{"compound": "AgBr4Ga", "space_group": "C2/m, no. 12", "system": "ultrathin sheet, layer count 1", "method": "PBE+D3", "ionization potential [eV]": 6.03}
{"compound": "rock-salt HfN", "space_group": "Fm-3m", "method": "DFT (PBEsol)", "density of states within about 0.4 eV of the Fermi energy [states/eV per atom]": 0.298}
{"compound": "(100)-oriented orthorhombic MgN2Si surface", "system": "film 7.9 angstroms in thickness", "method": "PBE0@PBE", "ionization potential [eV]": 6.11}
{"compound": "Ta2VC3", "space_group": "Immm", "system": "(010) surface, 6.5 Å film", "method": "DFT (PBE)", "density of states within about 0.2 eV of the Fermi energy [states/eV per atom]": 0.461}
{"compound": "Z-phase CrNNb", "method": "vdW-DF-cx", "density of states within about 0.2 eV of the Fermi energy [states/eV per atom]": 0.381}
{"compound": "AgCuNi4Sn2", "space_group": "P4/mmm, no. 123", "system": "Sb_Sn center (14-fold site), dopant: Sb, 25%", "method": "DFT (PBE)", "mean dopant–neighbour distance over the 14 closest atoms [Å]": 2.829, "relative change in volume per atom [%]": 0.182}
{"compound": "(010)-oriented AuCuIn2O4 surface", "space_group": "C2/m, no. 12", "system": "film 8.3 angstroms in thickness", "method": "PBE+D3(BJ)", "E_vac − E_CBM [eV]": 4.44}
{"compound": "GaSSeTl", "system": "ultrathin sheet", "method": "r2SCAN meta-GGA", "remark": "doubtful", "E_vac − E_CBM [eV]": 4.50}